Simulation summary

amorphous InGaZnO4, O atom (bonded to 3 Ga and 1 Zn; 3.44 Å from the defect) at interstitial H (charge -1; as H on metal; nearest metals Zn at 1.6 Å, Zn at 1.7 Å, In at 3.2 Å, In at 3.2 Å and Ga at 3.3 Å); LAK on r2SCAN geometries (remark: such values missed their lab check; a learned potential made the glass; usually not the lowest form at this charge; the sign means little, as η is near 1); quadrupole coupling C_Q of ¹⁷O: -4.12 MHz